DFT results

## wurtzite Zn0.67Mg0.33O with germanium substituted on 4.17% of cation sites and a compensating cation-vacancy concentration of 4.17% of cation sites, zero stress, one Zn28Mg16Ge2O48 special quasirandom structure (SQS)
DFT (LDA) results
remark: the same calculation in r2SCAN+rVV10 missed its lab check
in-plane optical dielectric constant (perpendicular to c): 3.93
electronic contribution-only relative permittivity ε∞,33, 3 ∥ c: 4.00

## wurtzite Zn0.67Mg0.33O with Be on 4.17% of the cation sites, stress-free, one quasi-random Zn30Mg16Be2O48 cell
r²SCAN+rVV10 results
remark: this method missed its lab check
in-plane optical dielectric constant (perpendicular to c): 3.61
electronic contribution-only relative permittivity ε∞,33, 3 ∥ c: 3.67

## wurtzite ZnO with Sc on 12.5% of the cation sites and compensating vacancies on 6.25% of the cation sites, stress-free, one quasi-random Zn39Sc6O48 cell
r²SCAN+rVV10 results
remark: this method missed its lab check
in-plane optical dielectric constant (perpendicular to c): 4.05
electronic contribution-only relative permittivity ε∞,33, 3 ∥ c: 4.10

## wurtzite Zn0.67Mg0.33O with gallium substituted on 8.33% of cation sites and a compensating cation-vacancy concentration of 4.17% of cation sites, zero stress, one Zn26Mg16Ga4O48 special quasirandom structure (SQS)
hybrid DFT (HSE06) results
remark: the same calculation in r2SCAN+rVV10 missed its lab check
in-plane optical dielectric constant (perpendicular to c): 3.27
electronic contribution-only relative permittivity ε∞,33, 3 ∥ c: 3.32